At the r²SCAN level, MgLa2Zn4Si3 (P-4m2, no. 115) shows a lattice constant a of 4.248 Å and a lattice constant c of 10.65 Å.
At the HSE06 level, the (100) surface of CaAl2Te4 (P4/nbm) (8.0 Å film) shows a mean distance to the nearest neighbour of 2.713 Å, a distance between the film's outermost nuclei of 7.077 Å and a shortest distance between two atoms of 2.605 Å.
According to PBEsol, CoNi3 (P4/mmm, no. 123) has a formation energy of -0.01 eV per atom.
According to r2SCAN+rVV10, the (11-20) CoNiCu6 surface (P3m1, no. 156) (6.2 Å film) has a work function of 4.48 eV.
According to AM05, AuZn5 (P21/m) has a density of states within about 0.4 eV of the Fermi level of 0.251 states/eV per atom.
At the r2SCAN+rVV10 level, a V_In⁰ center (10-fold site) in NiIn5 (I4/mcm, no. 140) (24-atom cell) (remark: doubtful) shows a density of states within about 0.4 eV of the Fermi level of 0.425 states/eV per atom.
According to HSE06, a Sn_B center in MnB2GeO6 (R-3, no. 148) (1 in 8) (remark: doubtful: the moment doesn't fit the electron count, so bands are partly filled on this k-mesh) has a theoretical widest gap near the Fermi level of 3.676 eV, a theoretical gap between filled and empty levels of 0.000 eV, a net spin moment of the cell of 19.75 μB and a largest spin moment on one atom of 4.622 μB.
At the LDA level, a neutral O vacancy in YCu6O8 (Fm-3m) (60-atom cell, from the pure elements) (remark: doubtful: it includes the strain energy of another functional's geometry) shows a formation energy of 2.65 eV.
At the SG4 level, the (11-20) RbZnP surface (P-6m2, no. 187) (10.1 Å film) (remark: doubtful: it includes the strain energy of another functional's geometry) shows a surface energy of 0.44 J/m².
At the LDA level, the (10-10) AuCu2InSn4 surface (P-3m1, no. 164) (11.3 Å film) (remark: doubtful: it includes the strain energy of another functional's geometry) shows a surface energy of 0.83 J/m².
According to HSE12s, ScPd2Ga (P6_3/mmc, no. 194) has a density of states within about 0.2 eV of the Fermi level of 0.543 states/eV per atom.
At the r2SCAN+D3(BJ) level, NbSe2 (Cmcm) shows a density of states within about 0.4 eV of the Fermi level of 0.708 states/eV per atom.
At the MACE-MPA-0 (machine-learned potential) level, the (010) surface of La2ScInO6 (P21/c) (8.5 Å film) shows a surface energy of 1.09 J/m².
According to vdW-DF-C09, Ti-site vanadium in TiMnGa4 (P4/mmm, no. 123) (1 in 4) (remark: doubtful: it includes the strain energy of another functional's geometry) has a substitution energy of 0.86 eV.
At the optPBE-vdW level, an O_i⁰ center in MnSn4 (Fmmm, no. 69) (30-atom cell) shows a density of states within about 0.4 eV of the Fermi level of 0.627 states/eV per atom, a net spin moment of the cell of 0.075 μB and a largest spin moment on one atom of 2.971 μB.
At the r²SCAN level, a neutral Pd vacancy in YPdAuIn (F-43m) (32-atom cell) shows a density of states within about 0.4 eV of the Fermi level of 0.482 states/eV per atom.
According to r²SCAN, the (001) facet of dicobalt germanide (Co2Ge) (P4/nmm, no. 129) (11.7 Å film) has a density of states within about 0.2 eV of the Fermi level of 0.759 states/eV per atom, a spin polarisation near the Fermi level of -35.29 % and a largest spin moment on one atom of 1.644 μB.
According to r2SCAN+rVV10, Ag substituting for Rh in Sc4Rh2CoZn (R-3m) (1 in 8) has a substitution energy of 1.62 eV.
At the PBEsol level, the (100) MgHoSn surface (I4/mmm, no. 139) (4.4 Å film) shows a work function of 3.48 eV.
At the HSE06 level, a V_Br⁰ center (site 1 of 4) in technetium tribromide (TcBr3) (Pmmn, no. 59) (32-atom cell, Br-rich) (remark: doubtful: it includes the strain energy of another functional's geometry) shows a formation energy of 2.40 eV.
At the r²SCAN level, the (11-20) RuNi2Cu2 surface (R-3m, no. 166) (6.4 Å film) (remark: doubtful) shows a work function of 4.45 eV.
According to N12-SX, a Se_Te center in Sr2TeH2 (I4/mmm, no. 139) (1 in 9) has a theoretical widest gap near the Fermi level of 2.337 eV and a theoretical gap between filled and empty levels of 2.337 eV.
According to HSE06, Rb6Tl3As2P (C2, no. 5) has a theoretical band gap of 0.70 eV.
According to PBEsol, L21 VNi2Ga (remark: doubtful: two programs disagree under PBEsol) has a reflectance at 589 nm of 53.33 %, a refractive index at 589 nm of 4.749, an extinction coefficient at 589 nm of 2.766 and an extinction coefficient at 193 nm of 1.906.